Computed values

Crystal, Symmetry, System, Functional, Remark, Result
monoclinic HfO2, P21/c, "Sn on Hf's site next to interstitial O, charge +1, spin 1/2, about C1 symmetry, nucleus: O with 1 O at 1.37 Å and 2 Hf at 2.16 to 2.55 Å, part of the defect and with the most spin", PBEsol on HSE06 geometries, "the sign means little, as η is near 1", quadrupole coupling eQVzz/h of ¹⁷O 12.4 MHz
alpha-aluminum oxide, #167, "carbon–magnesium complex (C_{O}–Mg_{Al}), charge -1, spin 1, about C1 symmetry, nucleus: O with 4 Al at 1.85 to 2.00 Å, 2.66 Å from the atom with the most spin", r2SCAN on HSE06 geometries, -, quadrupole coupling eQVzz/h of ¹⁷O 2.51 MHz; net spin on the atom (in its Voronoi cell) 0.045 electrons